First-principles data

Crystal; Symmetry; System; Theory; Remark; Log10 of Ag's tracer diffusion coefficient (or its upper limit) at 600 K with 2% of its sites empty, in dynamics under a universal potential [cm²/s]; Log10 of Ag's ionic conductivity (or its upper limit) at 600 K with 2% of its sites empty, in dynamics under a universal potential [S/cm]
Ag5Fe3Al2S10; Pm; element: Ag, temperature: 600, vacancies: 2; PET-OMat, by classical dynamics; an upper limit; -7.42; -2.79